Computed values

According to HSEsol, Fe13Ge3 (Pm-3m) (+1.5% uniaxial strain along [110], other dimensions held) has a D(E) averaged from about 0.4 eV below to about 0.4 eV above E_F of 0.344 states/eV per atom, a spin polarization P close to the Fermi level of -32.40 % and a highest spin moment of any atom of 3.089 μ_B. At the mBEEF level, LaMnPtGe2 (I-4m2) (-1% biaxial strain in the (001) plane) shows a D(E) averaged from about 0.4 eV below to about 0.4 eV above E_F of 0.407 states/eV per atom and a highest spin moment of any atom of 3.870 μ_B. At the GGA-PBEsol level, ScTiPbN (P6₃mc) shows a D(E) averaged from about 0.4 eV below to about 0.4 eV above E_F of 0.548 states/eV per atom. According to GGA-PBEsol, PbSn4HgSe6 (P2/m) (+2% biaxial strain in the (010) plane) has a D(E) averaged from about 0.4 eV below to about 0.4 eV above E_F of 0.263 states/eV per atom, an E_strain of 4.703 meV per atom and an avg. in-plane stress (+ = tension) of 1.385 GPa. According to HISS, Mg₅Ag₆Pb (Immm) has a D(E) averaged from about 0.4 eV below to about 0.4 eV above E_F of 0.220 states/eV per atom. According to rVV10, Ti₂NbSnS₈ (P2/m) (keeping the Hf₂NbSnS₈ lattice) has a D(E) averaged from about 0.4 eV below to about 0.4 eV above E_F of 0.350 states/eV per atom. According to OFR2, MnRh₂WO₈ (Cmmm) ((100) plane strained biaxially by -1.2%) has a D(E) averaged from about 0.4 eV below to about 0.4 eV above E_F of 0.386 states/eV per atom, a spin polarization P close to the Fermi level of 14.13 % and a highest spin moment of any atom of 2.725 μ_B. According to BEEF-vdW, HfZr₂Pt₄Ge₄ (Immm) has a D(E) averaged from about 0.4 eV below to about 0.4 eV above E_F of 0.365 states/eV per atom. According to HLE17, Ta₂TiSi₃C₆ (P3m1) ((112̄0) plane strained biaxially by +2%) (remark: doubtful: the average over energy may be far from the value at the Fermi level itself, and can even change the other way) has a D(E) averaged from about 0.4 eV below to about 0.4 eV above E_F of 0.335 states/eV per atom. At the vdW-DF-cx level, Ru₃Pt₂PdNi₆ (Pmm2) shows a D(E) averaged from about 0.4 eV below to about 0.4 eV above E_F of 1.682 states/eV per atom. According to AM05, SrAuIn (Pnma) ((001) plane strained biaxially by +2.25%) has a D(E) averaged from about 0.4 eV below to about 0.4 eV above E_F of 0.529 states/eV per atom. According to r²SCAN, Ta3ReS6Se2 (Imm2) (+3% biaxial strain in the (010) plane) has a D(E) averaged from about 0.4 eV below to about 0.4 eV above E_F of 0.384 states/eV per atom.